Calculated properties

According to PBE, SnSc2O5 in Pnma (remark: doubtful: it includes the strain energy of another functional's geometry) has a heat of formation of -2.66 eV atom⁻¹. At the r2SCAN level, SnPb6Se7 in I4/mmm (remark: doubtful: it includes the strain energy of another functional's geometry) shows a heat of formation of -0.64 eV atom⁻¹. At the PBE level, fluorite CdF2 (at 8 GPa) shows a calculated band gap Eg of 3.28 eV. As measured, CdF2 (Fm-3m) at ambient pressure has a band gap of 8.0 eV (approximate value). According to PBE, Cd6SeSTe4 in P3 (remark: doubtful: it includes the strain energy of another functional's geometry) has a heat of formation of -0.50 eV atom⁻¹. According to PBE, AuInSe in P4/mmm has a heat of formation of 0.10 eV atom⁻¹. At the CHGNet 0.3.0 (machine-learned potential) level, ordered Ge0.25Si0.75 in P3m1 (+1.2% equibiaxial strain in (0001)) shows an E_strain of 2.067 meV atom⁻¹ and an average in-plane stress (tensile positive) of 1.170 GPa. At the r²SCAN+rVV10 level, In4S3Te3 in C2/m shows an average distance from the In site to its first coordination shell of 2.757 angstrom. According to HSE03, ScKF4 in I-4m2 has a calculated smallest valence-to-conduction band gap at the same k-point of 8.080 eV. At the r2SCAN level, LiSi2 in I4/mcm shows a D(E) averaged from about 0.2 eV below to about 0.2 eV above EF of 0.317 states/eV per atom. At the PBEsol level, Au in R-3m shows a lowest optical phonon frequency at Γ (imaginary shown as negative) of 35.26 cm-1. According to r2SCAN, Hg2CdSeTe2 in P3m1 has a bulk modulus K of 43 GPa. At the PBE+D3(BJ) level, YSb3Te6 in R3m shows a heat of formation of -0.43 eV atom⁻¹. At the PET-MAD-S 1.6+D3(BJ) (machine-learned potential) level, TiGeSi4N8 in F-43m shows an atomic volume of 8.9 Å³ per atom. At the GFN1-xTB (tight binding) level, ordered Ga0.875Al0.125N in P3m1 (+2% equibiaxial strain in (0001)) shows an E_strain of 6.605 meV atom⁻¹ and an average in-plane stress (tensile positive) of 3.928 GPa. According to SevenNet-l3i5 (machine-learned potential), a 2D sheet of PbZrPBr (remark: doubtful: it relaxed to a cell whose proportions differ from the given one's by over 8%) has a heat of formation of -0.79 eV atom⁻¹. According to PBEsol, Ni2GeSi in P21/m has a D(E) averaged from about 0.2 eV below to about 0.2 eV above EF of 0.289 states/eV per atom. According to PBE, R-phase FeBiO3 (-0.5% equibiaxial strain in (0001)) has a magnetic moment per atom of 0.00 Bohr magnetons per atom. Experiment gives FeBiO3 (perovskite) a saturation moment per atom of 0.01 μB (in a saturating field, 5 K, weak ferromagnetism of canted antiferromagnet, epitaxial film, SQUID magnetometry). According to PBE, Ba3HfZrSnO9 in Amm2 has a heat of formation of -2.96 eV atom⁻¹. At the MACE-MPA-0 (machine-learned potential) level, γ-AlLiO2 shows an elastic constant C44 of 62.56 GPa, a ν_VRH of 0.254, a longitudinal wave speed cL in a polycrystal of 8.068 km s⁻¹, a transverse wave speed cT in a polycrystalline solid of 4.634 km s⁻¹ and an elastic-constant Debye temperature TD of 690.4 K. In experiments on AlLiO2 (phase not stated), the Debye temperature is 676 K (calorimetric, low-temperature heat capacity). At the MACE-MPA-0 (machine-learned potential) level, ordered W0.5Mo0.5NBr in P-6m2 shows an atomic volume of 18.0 Å³ per atom. At the PBE level, Mo3Ti3SiGe2 in P-62m shows a density of states at the Fermi level of 0.869 states/eV per atom. At the SCAN level, a 2D sheet of ZrS2 (-1.5% uniaxial strain along the shortest lattice vector) shows an EA of 5.32 eV. At the LDA level, Al2GaYN4 in P-42m shows an effective mass of electrons of 0.24 m_e. According to PBE, Sr2MnO4 in I4/mmm (+3.38% shear strain between [100] and [001]) has a magnetic moment per atom of 0.00 Bohr magnetons per atom.